F-43m AlSb(110) on Pnma GeSe(001) | r²SCAN+rVV10 with HSE06 band edges | band offset VBM(AlSb) − VBM(GeSe) 0.0235 eV | band offset CBM(AlSb) − CBM(GeSe) 0.246 eV
monoclinic YTaO4(001)/cubic pyrochlore Ca2Ta2O7(100) | r²SCAN+rVV10 with HSE06 band edges | band offset VBM(YTaO4) − VBM(Ca2Ta2O7) -1.18 eV | band offset CBM(YTaO4) − CBM(Ca2Ta2O7) 0.743 eV
orthorhombic Zn2SnO4(001) [spinel (100)]/stannite-type Cu2CdGeTe4(001) | r²SCAN+rVV10 with HSE06 band edges | band offset VBM(Zn2SnO4) − VBM(Cu2CdGeTe4) -1.98 eV | band offset CBM(Zn2SnO4) − CBM(Cu2CdGeTe4) 0.308 eV
rhombohedral RbYS2(10-14)/orthorhombic CsS(010), fit 3 | r²SCAN+rVV10 with HSE06 band edges | band offset VBM(RbYS2) − VBM(CsS) -0.572 eV | band offset CBM(RbYS2) − CBM(CsS) -0.0548 eV
tetragonal Ba2ZrO4(001)/tetragonal CdAs2(110) | r²SCAN+rVV10 with HSE06 band edges | band offset VBM(Ba2ZrO4) − VBM(CdAs2) -1.42 eV | band offset CBM(Ba2ZrO4) − CBM(CdAs2) 2.28 eV
Pnma BaI2(101) on R-3c Al2O3(01-12) | r²SCAN+rVV10 with HSE06 band edges | band offset VBM(BaI2) − VBM(Al2O3) 1.65 eV | band offset CBM(BaI2) − CBM(Al2O3) -2.65 eV
cubic C(100)/α-ZnAl2S4(100) | r²SCAN+rVV10 with HSE06 band edges | band offset VBM(C) − VBM(ZnAl2S4) 0.801 eV | band offset CBM(C) − CBM(ZnAl2S4) 2.69 eV
orthorhombic SrH2(011)/tetragonal CuGaSe2(101) | r²SCAN+rVV10 with HSE06 band edges | band offset VBM(SrH2) − VBM(CuGaSe2) -1.55 eV | band offset CBM(SrH2) − CBM(CuGaSe2) 1.30 eV
cubic MgTe2(100)/cubic RuGe(100) | r²SCAN+rVV10 with HSE06 band edges | band offset VBM(MgTe2) − VBM(RuGe) -0.0782 eV | band offset CBM(MgTe2) − CBM(RuGe) 1.11 eV
cubic ScPtSb(110)/cubic Si(110) | r²SCAN+rVV10 with HSE06 band edges | band offset VBM(ScPtSb) − VBM(Si) 0.677 eV | band offset CBM(ScPtSb) − CBM(Si) 0.339 eV
P21/m Bi2In4S9(001) on Pm-3m LaAlO3(110), fit 2 | r²SCAN+rVV10 with HSE06 band edges | band offset VBM(Bi2In4S9) − VBM(LaAlO3) 1.88 eV | band offset CBM(Bi2In4S9) − CBM(LaAlO3) -0.682 eV
hexagonal ZnO(10-10)/trigonal CaO2H2(0001) | r²SCAN+rVV10 with HSE06 band edges | band offset VBM(ZnO) − VBM(CaO2H2) 1.56 eV | band offset CBM(ZnO) − CBM(CaO2H2) -2.07 eV
tetragonal SnO(001)/orthorhombic CaTiO3(010) | r²SCAN+rVV10 with HSE06 band edges | band offset VBM(SnO) − VBM(CaTiO3) 2.48 eV | band offset CBM(SnO) − CBM(CaTiO3) -1.21 eV
t-ZrO2(101)/monoclinic Ba2Bi2O5(100) | r²SCAN+rVV10 with HSE06 band edges | band offset VBM(ZrO2) − VBM(Ba2Bi2O5) -1.57 eV | band offset CBM(ZrO2) − CBM(Ba2Bi2O5) 1.39 eV
tetragonal Ba2SnO4(001)/orthorhombic SrN6(011) | r²SCAN+rVV10 with HSE06 band edges | band offset VBM(Ba2SnO4) − VBM(SrN6) 1.59 eV | band offset CBM(Ba2SnO4) − CBM(SrN6) 1.10 eV
tetragonal BaWO4(001)/cubic CdF2(110) | r²SCAN+rVV10 with HSE06 band edges | band offset VBM(BaWO4) − VBM(CdF2) 1.90 eV | band offset CBM(BaWO4) − CBM(CdF2) 2.89 eV
rhombohedral Ga2O3(01-12)/cubic NaCl(110) | r²SCAN+rVV10 with HSE06 band edges | band offset VBM(Ga2O3) − VBM(NaCl) 0.380 eV | band offset CBM(Ga2O3) − CBM(NaCl) -1.67 eV
emplectite BiCuS2(001)/tetragonal SnF4(001) | r²SCAN+rVV10 with HSE06 band edges | band offset VBM(BiCuS2) − VBM(SnF4) 4.86 eV | band offset CBM(BiCuS2) − CBM(SnF4) 0.517 eV
cubic PbS(111)/cubic InP(111)B, fit 3 | r²SCAN+rVV10 with HSE06 band edges | band offset VBM(PbS) − VBM(InP) 0.175 eV | band offset CBM(PbS) − CBM(InP) -0.764 eV
cubic SrO(100)/cubic InSb(110) | r²SCAN+rVV10 with HSE06 band edges | band offset VBM(SrO) − VBM(InSb) -2.30 eV | band offset CBM(SrO) − CBM(InSb) 2.38 eV
Pm-3m KMgF3(100) on Pm-3m SrMnO3(100) | r²SCAN+rVV10 with HSE06 band edges | band offset VBM(KMgF3) − VBM(SrMnO3) -3.13 eV | band offset CBM(KMgF3) − CBM(SrMnO3) 4.72 eV
γ-Ca2GeO4(100)/hexagonal ZnO(10-10) | r²SCAN+rVV10 with HSE06 band edges | band offset VBM(Ca2GeO4) − VBM(ZnO) -0.915 eV | band offset CBM(Ca2GeO4) − CBM(ZnO) 2.02 eV
rhombohedral CrCl3(0001)/rhombohedral NiCl2(0001) | r²SCAN+rVV10 with HSE06 band edges | band offset VBM(CrCl3) − VBM(NiCl2) -0.206 eV | band offset CBM(CrCl3) − CBM(NiCl2) -0.527 eV
tetragonal BaWO4(101)/hexagonal MoSe2(0001), fit 2 | r²SCAN+rVV10 with HSE06 band edges | band offset VBM(BaWO4) − VBM(MoSe2) -1.50 eV | band offset CBM(BaWO4) − CBM(MoSe2) 3.32 eV
rhombohedral KLaS2(10-14)/cubic GaAs(110) | r²SCAN+rVV10 with HSE06 band edges | band offset VBM(KLaS2) − VBM(GaAs) -1.65 eV | band offset CBM(KLaS2) − CBM(GaAs) 0.485 eV
hexagonal Al5C3N(0001)/cubic Si(111), fit 2 | r²SCAN+rVV10 with HSE06 band edges | band offset VBM(Al5C3N) − VBM(Si) -1.23 eV | band offset CBM(Al5C3N) − CBM(Si) -0.0491 eV
scheelite-type CaWO4(001)/cubic SrTe(100) | r²SCAN+rVV10 with HSE06 band edges | band offset VBM(CaWO4) − VBM(SrTe) -4.20 eV | band offset CBM(CaWO4) − CBM(SrTe) -0.814 eV
Ia-3d Y3Al5O12(110) on P-4m2 AlInAs2(112) [zincblende (110)] | r²SCAN+rVV10 with HSE06 band edges | band offset VBM(Y3Al5O12) − VBM(AlInAs2) -3.55 eV | band offset CBM(Y3Al5O12) − CBM(AlInAs2) 1.30 eV
Pm-3m ScF3(110) on I-42d CuInS2(110) | r²SCAN+rVV10 with HSE06 band edges | band offset VBM(ScF3) − VBM(CuInS2) -5.40 eV | band offset CBM(ScF3) − CBM(CuInS2) 2.20 eV
orthorhombic YCuS2(100)/cubic Si(111), fit 4 | r²SCAN+rVV10 with HSE06 band edges | band offset VBM(YCuS2) − VBM(Si) -1.41 eV | band offset CBM(YCuS2) − CBM(Si) 0.127 eV
cubic AlP(110)/tetragonal BaTiO3(110) | r²SCAN+rVV10 with HSE06 band edges | band offset VBM(AlP) − VBM(BaTiO3) 2.85 eV | band offset CBM(AlP) − CBM(BaTiO3) 1.83 eV
Fm-3m LiH(100) on Fd-3m Si(110), fit 4 | r²SCAN+rVV10 with HSE06 band edges | band offset VBM(LiH) − VBM(Si) -1.29 eV | band offset CBM(LiH) − CBM(Si) 1.56 eV